Computed values

At the r2SCAN level, Ca$_2$Ru$_7$B$_8$ [P4$_2$/m] shows a g(E$_F$) of 0.29 per eV per atom.
According to r2SCAN, Mo$_2$Ni$_3$Ir$_4$ [C2/m] has a g(E$_F$) of 0.97 per eV per atom.
At the r2SCAN level, Y$_3$NiSn$_5$ [P-62m] shows a g(E$_F$) of 0.63 per eV per atom.
At the r2SCAN level, Sr$_3$Ca$_{12}$Zn [P4/mmm] shows a g(E$_F$) of 1.20 per eV per atom.
At the r2SCAN level, LaAuAl$_4$ [Cmcm] shows a g(E$_F$) of 0.26 per eV per atom.
According to r2SCAN+rVV10, Ca$_4$BiSbN [I4mm] has a g(E$_F$) of 0.40 per eV per atom.
At the r2SCAN level, Mg4RhPt2 [R-3m] shows a g(E$_F$) of 0.28 per eV per atom.
At the r2SCAN level, ZrMn$_5$Al$_7$ [Cm] shows a g(E$_F$) of 0.56 per eV per atom.